Computed values

| formula | symmetry | case | method | remark | result |
|---|---|---|---|---|---|
| dissociation of adsorbed Ti(NH2)F4 into adsorbed Ti(NH2)F3 and F on the N/Ti-terminated TiN(100) surface | - | - | harmonic transition-state theory on optB88-vdW//rev-vdW-DF2 | the same calculation in rev-vdW-DF2 missed its lab check on barriers | log10 of the rate constant of the forward reaction in s⁻¹ at 200 °C -1.3; log10 of the rate constant of the forward reaction in s⁻¹ at 300 °C 1.1; log10 of the rate constant of the forward reaction in s⁻¹ at 400 °C 2.9; log10 of the reverse rate constant in s⁻¹ at 300 °C, per site at unit coverages 0.4 |
| a-In–Ga–Zn–O with cation ratio In:Ga:Zn = 2:1:3 | - | O atom (bonded to 1 Ga and 2 Zn at 1.90 to 1.92 Å), no defects, quench #2 | HSE06 on r2SCAN geometries | such values missed their lab check; a learned potential made the glass | electric quadrupole coupling constant C_Q of the O-17 nucleus 4.76 MHz |
| F + Sc system (two neutral atoms in free space) | - | minimum-energy electronic state among those found | scalar-relativistic r2SCAN | - | energy of the second-lowest electron configuration found relative to the lowest at r = 0.9 Å 0.55 eV; energy of the second-lowest electron configuration found relative to the lowest at r = 1 Å 0.02 eV; energy of the second-lowest electron configuration found relative to the lowest at r = 1.1 Å 0.31 eV; energy of the second-lowest electron configuration found relative to the lowest at r = 1.2 Å 0.41 eV; energy of the second-lowest electron configuration found relative to the lowest at r = 1.3 Å 0.36 eV; energy of the second-lowest electron configuration found relative to the lowest at r = 1.4 Å 0.23 eV |
| bare Cu(111) surface | - | C atom (bonded to 3 H and C) of intact adsorbed acetic acid, coverage = 1.14/nm2 | PBEsol ΔSCF on r2SCAN+rVV10 geometries | the hole is probably overscreened in this small cell; a charge-transfer final state, so the main line may lie higher | C 1s BE (vs. E_F, one-point calibration to experiment) 286.11 eV |
| HfSiO4 | I41/amd | vacancy of O, charge +1, spin 1/2, about Cs symmetry, nucleus: O with 1 Si at 1.63 Å and 2 Hf at 2.14 to 2.22 Å, 3.47 Å from the atom with the most spin, mean of 2 alike | HSE06 | this charge is never the stable one | p contribution to the site's PAW-sphere spin magnetisation 0.011 electrons |
| pristine Ru(0001) | - | reaction CoCp(CO)2 → C7H4CoO2* + H* (by C-H scission; CoCp(CO)2 = dicarbonyl(cyclopentadienyl)cobalt) at a full inhibitor layer of (dimethylamino)trimethylsilane (bound by SiMe3(NMe2) → SiC5H14N* + ½ H2; 1.9 per nm²), lateral cell area 1.57 nm², under 10 Pa of gas | transition-state theory on rev-vdW-DF2//r2SCAN+rVV10 | not checked against measurements; from a constrained structure, not a true saddle; the inhibitors move aside, over an unknown barrier; the rate leaves out the wait in a deeper state, so may be far too fast; the top may be a constrained point on the way into the layer; with estimated vibrations | activation energy of the reaction from the adsorbed state, from the local Arrhenius slope at 250 °C 0.98 eV; log10 of the first-order rate constant for reaction of the adsorbed species, in s⁻¹, at 250 °C 2.5; log10 of the rate constant of the reverse reaction in s⁻¹ at 250 °C -8.9; lg of the reactive collision probability at the surface at 250 °C -12.5 |
| Y5Ni2Bi | I4/mcm | r2SCAN structure | r²SCAN | - | ⟨v_F⟩ 2.25 ×10⁵ m/s |
| gas-phase dissociative electron attachment e⁻ + SiMe2(NH2)2 → SiMe(NH2)2⁻ + CH3 | - | - | ωB97M-V//ωB97X-D3(BJ) | not checked against measurements | thermochemical threshold at 0 K 3.21 eV |